Computed values

| compound | symmetry | theory | remark | result |
|---|---|---|---|---|
| orthorhombic Mn1 Te2 Ti1 | No. 62 | r2SCAN+rVV10 | - | formation energy from the elements -0.67 eV per atom |
| hexagonal Ba1 Mo1 O3 | No. 194 | r²SCAN | - | B$_0$ 152 GPa |
| orthorhombic B2 Be1 Fe1 | No. 38 | PBEsol | - | average volume per atom 7.2 Å³ per atom |
| rhombohedral Co1 Ni1 Te3 | No. 166 | r2SCAN+rVV10 | - | magnetic moment per atom 0.00 Bohr magnetons per atom |
| trigonal Cu3 Ge2 Sb5 | No. 143 | r2SCAN+rVV10 | - | ρ 6.58 g/cc; energy relative to competing phases 144 meV per atom; cohesive energy (E$_{coh}$) 3.31 eV per atom; electronic density of states at the Fermi level N(E$_F$) 0.37 per eV per atom |
| orthorhombic Ga2 O4 Se1 Ti1 | No. 57 | r2SCAN+U+rVV10 | - | ρ 4.83 g/cc; energy relative to competing phases 74 meV per atom |
| monoclinic N3 Nd2 Zr3 | No. 14 | r²SCAN | 4f moments left out | magnetic moment per atom 0.00 Bohr magnetons per atom |
| tetragonal O4 Ru1 Ta1 | No. 109 | r²SCAN | - | B$_0$ 253 GPa |